Computed values

MgFe2F6 (Pnnm, no. 58); r²SCAN+U; Fe 3d orbital occupancy per atom: 6.1; occupied Fe 3d band centre relative to the VBM: -3.31 eV; F 2p orbital occupancy per atom: 5.8; occupied F 2p band centre relative to the VBM: -5.32 eV
BaRh6Ga12 (R-3m, no. 166); r²SCAN; Ga 4p orbital occupancy per atom: 2.0; centre of gravity of the occupied Ga 4p states with respect to the Fermi energy: -3.60 eV
WCo5Pt6 (Cmmm, no. 65); r²SCAN; W 5d orbital occupancy per atom: 4.9; centre of gravity of the occupied W 5d states with respect to the Fermi energy: -3.87 eV; Co 3d orbital occupancy per atom: 7.6; centre of gravity of the occupied Co 3d states with respect to the Fermi energy: -2.67 eV; Pt 5d orbital occupancy per atom: 8.9; centre of gravity of the occupied Pt 5d states with respect to the Fermi energy: -4.12 eV
Li3Mg5GeSb3 (R3m, no. 160); r²SCAN; Sb 5p orbital occupancy per atom: 5.0; occupied Sb 5p band centre relative to the VBM: -2.16 eV
SrCaAgSi3 (Fmmm, no. 69); r²SCAN; Ag 4d orbital occupancy per atom: 9.8; centre of gravity of the occupied Ag 4d states with respect to the Fermi energy: -5.71 eV; Si 3p orbital occupancy per atom: 3.5; centre of gravity of the occupied Si 3p states with respect to the Fermi energy: -2.96 eV
ordered In0.5Ga0.5F2 (C2/c, no. 15); r²SCAN+rVV10; In 5s orbital occupancy per atom: 1.8; occupied In 5s band centre relative to the VBM: -1.27 eV; In 5p orbital occupancy per atom: 0.5; occupied In 5p band centre relative to the VBM: -3.37 eV; Ga 4s orbital occupancy per atom: 0.4; occupied Ga 4s band centre relative to the VBM: -8.28 eV
NaCdAuTe2 (Pccm, no. 49); r²SCAN+rVV10; Te 5p orbital occupancy per atom: 4.9; occupied Te 5p band centre relative to the VBM: -1.82 eV
CaZn2IrO6 (C2/c); r²SCAN; Zn 3d orbital occupancy per atom: 9.9; occupied Zn 3d band centre relative to the VBM: -5.29 eV; Ir 5d orbital occupancy per atom: 6.1; occupied Ir 5d band centre relative to the VBM: -5.07 eV; O 2p orbital occupancy per atom: 5.1; occupied O 2p band centre relative to the VBM: -3.35 eV
Mg14ZrNi (P-6m2); r²SCAN; Zr 4d orbital occupancy per atom: 4.1; centre of gravity of the occupied Zr 4d states with respect to the Fermi energy: -0.98 eV; Ni 3d orbital occupancy per atom: 9.1; centre of gravity of the occupied Ni 3d states with respect to the Fermi energy: -1.14 eV
Sr3Au2Zn2P4 (P-3m1, no. 164); r²SCAN; Au 5d orbital occupancy per atom: 9.7; centre of gravity of the occupied Au 5d states with respect to the Fermi energy: -5.81 eV; Zn 3d orbital occupancy per atom: 10; centre of gravity of the occupied Zn 3d states with respect to the Fermi energy: -8.20 eV; P 3p orbital occupancy per atom: 4.6; centre of gravity of the occupied P 3p states with respect to the Fermi energy: -3.64 eV
LiNi6O6F (I4/mmm); r²SCAN+U; Ni 3d orbital occupancy per atom: 8.2; occupied Ni 3d band centre relative to the VBM: -2.67 eV; O 2p orbital occupancy per atom: 5.3; occupied O 2p band centre relative to the VBM: -3.14 eV; F 2p orbital occupancy per atom: 5.8; occupied F 2p band centre relative to the VBM: -5.47 eV
KMnAsCl6 (P312, no. 149); r²SCAN+U+rVV10; K 3p orbital occupancy per atom: 6.0; occupied K 3p band centre relative to the VBM: -11.81 eV; Mn 3d orbital occupancy per atom: 5.2; occupied Mn 3d band centre relative to the VBM: -2.46 eV; As 4s orbital occupancy per atom: 2.0; occupied As 4s band centre relative to the VBM: -8.94 eV
TaOBr2Cl (C2/m, no. 12); r²SCAN+rVV10; Cl 3p orbital occupancy per atom: 5.3; occupied Cl 3p band centre relative to the VBM: -2.26 eV
C5H5AuClOP (Fdd2); r²SCAN+rVV10; P 3p orbital occupancy per atom: 3.0; occupied P 3p band centre relative to the VBM: -3.51 eV; O 2p orbital occupancy per atom: 4.6; occupied O 2p band centre relative to the VBM: -5.12 eV; Cl 3p orbital occupancy per atom: 5.5; occupied Cl 3p band centre relative to the VBM: -2.26 eV
Cs2ScGaTe4 (Fddd, no. 70); r²SCAN+rVV10; Ga 4p orbital occupancy per atom: 2.0; Te 5s orbital occupancy per atom: 1.8; occupied Te 5s band centre relative to the VBM: -10.26 eV; Te 5p orbital occupancy per atom: 4.7; occupied Te 5p band centre relative to the VBM: -1.55 eV
Sr2AgAuAs2 (P-6m2, no. 187); r²SCAN+rVV10; As 4p orbital occupancy per atom: 4.5; centre of gravity of the occupied As 4p states with respect to the Fermi energy: -3.08 eV
MgCd2Te3 (Cc, no. 9); r²SCAN+rVV10; Cd 4d orbital occupancy per atom: 10; occupied Cd 4d band centre relative to the VBM: -8.09 eV; Te 5s orbital occupancy per atom: 1.9; occupied Te 5s band centre relative to the VBM: -10.52 eV; Te 5p orbital occupancy per atom: 5.2; occupied Te 5p band centre relative to the VBM: -1.77 eV
Zr3Pt3In2Al (Amm2); r²SCAN; In 5p orbital occupancy per atom: 2.4; centre of gravity of the occupied In 5p states with respect to the Fermi energy: -3.18 eV; Al 3p orbital occupancy per atom: 2.3; centre of gravity of the occupied Al 3p states with respect to the Fermi energy: -3.57 eV
Ti6Pt7Al16 (Fm-3m, no. 225); r²SCAN; Ti 3d orbital occupancy per atom: 2.9; centre of gravity of the occupied Ti 3d states with respect to the Fermi energy: -1.51 eV; Pt 5d orbital occupancy per atom: 9.0; centre of gravity of the occupied Pt 5d states with respect to the Fermi energy: -5.01 eV; Al 3p orbital occupancy per atom: 2.3; centre of gravity of the occupied Al 3p states with respect to the Fermi energy: -4.31 eV
stannous sulfate (P-1, no. 2); r²SCAN+rVV10; O 2p orbital occupancy per atom: 4.9; occupied O 2p band centre relative to the VBM: -4.27 eV
Cs2SnO12H6 (P-3); r²SCAN+rVV10; Cs 5p orbital occupancy per atom: 6.0; occupied Cs 5p band centre relative to the VBM: -6.30 eV; Sn 5s orbital occupancy per atom: 0.7; occupied Sn 5s band centre relative to the VBM: -6.78 eV; Sn 5p orbital occupancy per atom: 0.9; occupied Sn 5p band centre relative to the VBM: -5.06 eV
SrCa4Pd (Immm, no. 71); r²SCAN; Pd 4d orbital occupancy per atom: 9.7; centre of gravity of the occupied Pd 4d states with respect to the Fermi energy: -3.04 eV
La3Pd2Al4 (C2/m, no. 12); r²SCAN; Al 3p orbital occupancy per atom: 2.0; centre of gravity of the occupied Al 3p states with respect to the Fermi energy: -2.08 eV
ZnRuTeO6 (P42nm); r²SCAN; Te 5p orbital occupancy per atom: 1.3; occupied Te 5p band centre relative to the VBM: -6.83 eV; O 2p orbital occupancy per atom: 5.0; occupied O 2p band centre relative to the VBM: -4.08 eV
La2IrGa (P2_1/m, no. 11); r²SCAN; Ga 4s orbital occupancy per atom: 1.3; centre of gravity of the occupied Ga 4s states with respect to the Fermi energy: -6.16 eV; Ga 4p orbital occupancy per atom: 2.0; centre of gravity of the occupied Ga 4p states with respect to the Fermi energy: -1.93 eV
ordered Sc1.5Al0.5N (P6_3/mmc, no. 194); r²SCAN; Sc 3d orbital occupancy per atom: 1.6; centre of gravity of the occupied Sc 3d states with respect to the Fermi energy: -2.86 eV; Al 3p orbital occupancy per atom: 2.4; centre of gravity of the occupied Al 3p states with respect to the Fermi energy: -2.05 eV; N 2p orbital occupancy per atom: 4.2; centre of gravity of the occupied N 2p states with respect to the Fermi energy: -3.94 eV
ScMg3Rh4 (R-3m, no. 166); r²SCAN; Sc 3d orbital occupancy per atom: 1.8; centre of gravity of the occupied Sc 3d states with respect to the Fermi energy: -2.32 eV; Rh 4d orbital occupancy per atom: 8.7; centre of gravity of the occupied Rh 4d states with respect to the Fermi energy: -1.99 eV
RbTl(HF2)2 (I422); r²SCAN; H 1s orbital occupancy per atom: 0.3; occupied H 1s band centre relative to the VBM: -6.44 eV; F 2p orbital occupancy per atom: 5.7; occupied F 2p band centre relative to the VBM: -2.81 eV
Nb4Mo3Cr (P4/mmm); r²SCAN; Nb 4d orbital occupancy per atom: 4.2; centre of gravity of the occupied Nb 4d states with respect to the Fermi energy: -2.11 eV; Mo 4d orbital occupancy per atom: 5.3; centre of gravity of the occupied Mo 4d states with respect to the Fermi energy: -2.03 eV; Cr 3d orbital occupancy per atom: 5.1; centre of gravity of the occupied Cr 3d states with respect to the Fermi energy: -1.52 eV
Y3Mg4Au4 (Immm); r²SCAN; Y 4d orbital occupancy per atom: 2.3; centre of gravity of the occupied Y 4d states with respect to the Fermi energy: -2.20 eV; Au 5d orbital occupancy per atom: 9.7; centre of gravity of the occupied Au 5d states with respect to the Fermi energy: -5.17 eV
C19H14N2O2 (P-1, no. 2); r²SCAN+rVV10; C 2p orbital occupancy per atom: 2.7; occupied C 2p band centre relative to the VBM: -5.16 eV; H 1s orbital occupancy per atom: 0.7; occupied H 1s band centre relative to the VBM: -5.89 eV; O 2p orbital occupancy per atom: 4.6; occupied O 2p band centre relative to the VBM: -3.58 eV
Tl2CaFe3F12 (C2/m); r²SCAN+U; Tl 6s orbital occupancy per atom: 1.9; occupied Tl 6s band centre relative to the VBM: -4.60 eV; Tl 6p orbital occupancy per atom: 0.3; occupied Tl 6p band centre relative to the VBM: -5.13 eV; Fe 3d orbital occupancy per atom: 5.7; occupied Fe 3d band centre relative to the VBM: -6.41 eV